## YAl2 in Fd-3m, cubic, 0.2 at.% Y-rich
RPBE + dilute-defect thermodynamics results
remark: the same calculation in r2SCAN missed its lab check on diffusion in compounds; a lower path may exist
apparent activation energy for interstitial-mediated diffusion at 300 °C, Y interstitial, formation plus migration: 4.96 eV